Calculated properties

Si dangling bond back-bonded to three Si atoms near the Al2O3/Si(001) interface, 0.9 Å into the Si from interface 1, the upper (001) face of Si against Al2O3, total charge 0, reaction: Si• + NH3 → Si-NH2 + H by HISS (remark: one path at one site in one model; the bonds that change differ from those named; the released atom ends up bonded, not free; not checked against measurements) => relative energy of the initial state (zero: separated neutral dangling bond and NH3 gas molecule) -0.15 eV, ΔETS vs. DB⁰ + NH3(g) 1.87 eV
Si dangling bond (back-bonded to two Ge and one Si) near the HfO2/SiO2/Si0.75Ge0.25(001) interface with Si0.75Ge0.25 strained to Si, 0.6 Å into the Si0.75Ge0.25 from interface 4, the lower (001) face of Si0.75Ge0.25 against SiO2, total charge 0, reaction: Si• + NH3 → Si-NH2 + H by RPBE (remark: one path at one site in one model; the bonds that change differ from those named; the released atom ends up bonded, not free; not checked against measurements) => relative energy of the initial state (zero: separated neutral dangling bond and NH3 gas molecule) 0.69 eV, ΔETS vs. DB⁰ + NH3(g) 1.92 eV, relative energy of the final state (zero: separated neutral dangling bond and NH3 gas molecule) 1.51 eV
Ga dangling bond back-bonded to three N atoms near the interface of SiO2 on the polar faces of GaN, 0.7 Å into the GaN from interface 1, the Ga face, (0001), of GaN against SiO2, total charge 0, reaction: Ga• + NH3 → Ga-NH2 + H by r2SCAN+rVV10 (remark: one path at one site in one model; the released atom ends up bonded, not free; not checked against measurements) => relative energy of the initial state (zero: separated neutral dangling bond and NH3 gas molecule) -1.14 eV, ΔETS vs. DB⁰ + NH3(g) 0.15 eV, relative energy of the final state (zero: separated neutral dangling bond and NH3 gas molecule) 0.08 eV
a Si dangling bond (backed by three Si) near the interface of HfO2/SiO2 on Si(001), 0.6 Å into the Si from interface 4, the lower (001) face of Si against SiO2, total charge 0, reaction: Si• + NH3 → Si-NH2 + H by HISS (remark: one path at one site in one model; the bonds that change differ from those named; the released atom ends up bonded, not free; not checked against measurements) => relative energy of the initial state (zero: separated neutral dangling bond and NH3 gas molecule) 0.09 eV, ΔETS vs. DB⁰ + NH3(g) 1.66 eV
silicon dangling bond with two Si neighbors and one O neighbor, near the interface between Si(001) and SiO2, 1.2 Å into the Si from interface 1, total charge 0, reaction: Si• + NH3 → Si-NH2 + H by r2SCAN+rVV10 (remark: one path at one site in one model; the released atom ends up bonded, not free; an end point may not be fully relaxed; not checked against measurements) => relative energy of the initial state (zero: separated neutral dangling bond and NH3 gas molecule) -0.31 eV
As_2O≡Ga• centre near the interface of Al2O3 on cation-terminated In0.5Ga0.5As(001), 0.5 Å into the In0.5Ga0.5As from interface 2, the lower cation-terminated (001) face of In0.5Ga0.5As against Al2O3, total charge 0, reaction: Ga• + NH3 → Ga-NH2 + H by LC-ωPBE (remark: one path at one site in one model; the dangling bond's spin starts on another atom; the released atom ends up bonded, not free; not checked against measurements) => relative energy of the initial state (zero: separated neutral dangling bond and NH3 gas molecule) -0.98 eV